DFT-r2SCAN gives a (0001)-oriented surface of CaC6 [R-3m, no. 166] a surface energy γ of 0.42 J m-2.
BSE on r2SCAN gives Cs4Na2Y2(O2)F10 [Fmmm, no. 69] an O K-edge linear dichroism of 17.12 Mb and a BSE depth of the lowest-energy O K-edge XAS peak below the CBM of 5.0 eV.
DFT-r2SCAN predicts that a (10-17)-oriented surface of Ti4TaN5 [P6_3/mmc, no. 194] has a surface energy γ of 2.23 J m-2.
DFT-r2SCAN gives a (01-18)-oriented surface of Na2Ga3N3H2 [R3m, no. 160] a surface energy γ of 1.24 J m-2.
DFT-r2SCAN gives TlZn2AuTe4 [I-42m] a bulk modulus B of 46 GPa.
BSE on r2SCAN gives (ClF2)(PF6) [C2/c, no. 15] a Cl K-edge linear dichroism of 2.06 Mb and a BSE depth of the lowest-energy Cl K-edge XAS peak below the CBM of 7.1 eV.
r2SCAN+rVV10 predicts that Na4SnP6O18 [P1, no. 1] has a volume per atom of 13.6 Å³/atom.
DFT-r2SCAN gives ZnBe2S3 [Cmc2_1, no. 36] (temperature: 300) a κph ∥ c (300 K, BTE, r2SCAN) of 26.89 W/mK.